Relaxed structures from a DFT study of HI adsorbed on Ir(111) precovered with 1.9 (MeCp) per nm²

They can include metastable forms and reference structures, such as a clean host or a free molecule. Learned potentials proposed many of the starting structures, and made any amorphous part.

A slab (C18H21Ir150), relaxed in rev-vdW-DF2 with the first 100 atoms held:
189
Lattice="13.643 0 0 -6.8215 11.8152 0 0 0 30" pbc="T T F"
Ir 1.364 0.788 6
Ir 4.093 0.788 6
Ir 6.821 0.788 6
Ir 9.55 0.788 6
Ir 12.279 0.788 6
Ir 0 3.151 6
Ir 2.729 3.151 6
Ir 5.457 3.151 6
Ir 8.186 3.151 6
Ir 10.914 3.151 6
Ir -1.364 5.514 6
Ir 1.364 5.514 6
Ir 4.093 5.514 6
Ir 6.822 5.514 6
Ir 9.55 5.514 6
Ir -2.729 7.877 6
Ir 0 7.877 6
Ir 2.729 7.877 6
Ir 5.457 7.877 6
Ir 8.186 7.877 6
Ir -4.093 10.24 6
Ir -1.364 10.24 6
Ir 1.364 10.24 6
Ir 4.093 10.24 6
Ir 6.822 10.24 6
Ir 0 0 8.228
Ir 2.729 0 8.228
Ir 5.457 0 8.228
Ir 8.186 0 8.228
Ir 10.914 0 8.228
Ir -1.364 2.363 8.228
Ir 1.364 2.363 8.228
Ir 4.093 2.363 8.228
Ir 6.822 2.363 8.228
Ir 9.55 2.363 8.228
Ir -2.729 4.726 8.228
Ir 0 4.726 8.228
Ir 2.729 4.726 8.228
Ir 5.457 4.726 8.228
Ir 8.186 4.726 8.228
Ir -4.093 7.089 8.228
Ir -1.364 7.089 8.228
Ir 1.364 7.089 8.228
Ir 4.093 7.089 8.228
Ir 6.821 7.089 8.228
Ir -5.457 9.452 8.228
Ir -2.729 9.452 8.228
Ir 0 9.452 8.228
Ir 2.729 9.452 8.228
Ir 5.457 9.452 8.228
Ir 0 1.575 10.456
Ir 2.729 1.575 10.456
Ir 5.457 1.575 10.456
Ir 8.186 1.575 10.456
Ir 10.914 1.575 10.456
Ir -1.364 3.938 10.456
Ir 1.364 3.938 10.456
Ir 4.093 3.938 10.456
Ir 6.822 3.938 10.456
Ir 9.55 3.938 10.456
Ir -2.729 6.301 10.456
Ir 0 6.301 10.456
Ir 2.729 6.301 10.456
Ir 5.457 6.301 10.456
Ir 8.186 6.301 10.456
Ir -4.093 8.665 10.456
Ir -1.364 8.665 10.456
Ir 1.364 8.665 10.456
Ir 4.093 8.665 10.456
Ir 6.821 8.665 10.456
Ir -5.457 11.027 10.456
Ir -2.729 11.027 10.456
Ir 0 11.027 10.456
Ir 2.729 11.027 10.456
Ir 5.457 11.027 10.456
Ir 1.364 0.788 12.684
Ir 4.093 0.788 12.684
Ir 6.821 0.788 12.684
Ir 9.55 0.788 12.684
Ir 12.279 0.788 12.684
Ir 0 3.151 12.684
Ir 2.729 3.151 12.684
Ir 5.457 3.151 12.684
Ir 8.186 3.151 12.684
Ir 10.914 3.151 12.684
Ir -1.364 5.514 12.684
Ir 1.364 5.514 12.684
Ir 4.093 5.514 12.684
Ir 6.822 5.514 12.684
Ir 9.55 5.514 12.684
Ir -2.729 7.877 12.684
Ir 0 7.877 12.684
Ir 2.729 7.877 12.684
Ir 5.457 7.877 12.684
Ir 8.186 7.877 12.684
Ir -4.093 10.24 12.684
Ir -1.364 10.24 12.684
Ir 1.364 10.24 12.684
Ir 4.093 10.24 12.684
Ir 6.822 10.24 12.684
Ir -0.002 0.002 14.929
Ir 2.734 0.003 14.932
Ir -1.337 2.345 14.91
Ir 1.361 2.362 14.913
Ir 4.08 2.351 14.898
Ir 6.817 2.358 14.888
Ir 9.559 2.361 14.89
Ir -2.724 4.728 14.899
Ir 0.016 4.711 14.91
Ir 2.715 4.717 14.913
Ir 5.451 4.731 14.898
Ir 8.184 4.733 14.888
Ir -4.094 7.105 14.898
Ir -1.364 7.106 14.914
Ir 1.367 7.088 14.878
Ir 4.098 7.108 14.908
Ir 6.824 7.118 14.909
Ir -0.02 9.446 14.91
Ir 2.744 9.443 14.915
Ir 8.183 9.447 14.93
Ir -2.729 9.455 14.914
Ir 5.46 9.451 14.914
Ir -1.389 11.801 14.908
Ir 1.363 11.81 14.899
Ir 4.111 11.808 14.898
Ir -1.402 3.948 17.044
Ir 5.465 6.263 17.046
Ir -5.456 11.027 17.033
Ir 0.03 11.056 17.047
Ir 2.751 1.596 17.134
Ir 5.477 1.6 17.069
Ir 8.188 1.584 17.078
Ir 10.885 1.581 17.066
Ir 6.825 3.934 17.077
Ir 9.54 3.938 17.078
Ir 4.129 3.954 17.055
Ir -2.732 6.258 17.055
Ir 0.014 6.314 17.061
Ir 2.71 6.31 17.066
Ir 8.194 6.272 17.069
Ir -4.093 8.636 17.131
Ir 1.364 8.644 17.061
Ir 5.43 11.039 17.137
Ir 2.697 11.052 17.052
Ir -0.022 1.587 17.282
Ir 1.365 3.988 17.303
Ir -1.327 8.635 17.305
Ir 4.045 8.647 17.303
Ir 6.821 8.642 17.279
Ir -2.711 11.041 17.274
C 2.262 1.875 19.185
C -3.606 8.919 19.183
C 5.429 10.475 19.186
C 0.878 1.31 19.265
C -0.079 2.383 19.32
C 2.071 3.352 19.282
C 6.164 8.195 19.319
C -2.231 8.346 19.283
C 4.246 9.569 19.284
C 6.612 9.56 19.264
C -3.403 10.401 19.259
C -1.995 10.693 19.315
C 0.671 3.679 19.369
C 4.667 8.193 19.37
C -1.248 9.396 19.368
H 0.687 0.324 19.688
H 2.856 3.996 19.688
H -2.066 7.346 19.691
H 3.296 9.923 19.691
H 7.562 9.889 19.684
H -4.162 11.061 19.679
H 3.037 1.436 19.827
H -1.07 2.298 19.77
H 6.735 7.379 19.767
H -4.373 8.469 19.826
H 5.421 11.364 19.831
H -1.575 11.596 19.765
H -0.9 5.084 19.866
H 4.24 6.129 19.863
H 0.755 10.054 19.859
H 0.754 5.729 20.045
H 2.853 7.236 20.043
H 0.484 8.302 20.051
C 0.128 4.833 20.169
C 3.941 7.144 20.168
C 0.023 9.293 20.168
H 0.117 4.559 21.241
H 4.183 7.269 21.24
H -0.207 9.45 21.238
